Simulation summary

Calculations on rhombohedral ordered Ga₀.₅Al₀.₅Sb (space group R3m) with LDA yield a lowest zone-center optical phonon frequency (negative if imaginary) of 46.71 1/cm.
Calculations on cubic CdCl₃Tl (space group Pm3̄m) with PBEsol yield a lowest zone-center optical phonon frequency (negative if imaginary) of -44.11 1/cm.
Calculations on trigonal C₆Si₅Zr (space group P31m) with PBE yield a lowest zone-center optical phonon frequency (negative if imaginary) of 165.6 1/cm, an average high-frequency dielectric constant of 9.106 and a long-wavelength index of refraction (isotropic average) of 3.018.
Calculations on tetragonal Hf₂SSeSi₂ (space group P4mm) (ε_[001] = +1.5%, uniaxial) with PBE yield a lowest zone-center optical phonon frequency (negative if imaginary) of 92.55 1/cm.